DFT results

When In3GaAs4 (space group Pm-3m) is calculated with r²SCAN, the density is 6.718 g/cm³, the mean distance to the nearest neighbour is 2.804 Å, the lattice constant a is 5.609 Å, the mean distance from In to its 6 nearest neighbours is 2.804 Å and the mean distance from Ga to its 6 nearest neighbours is 2.804 Å.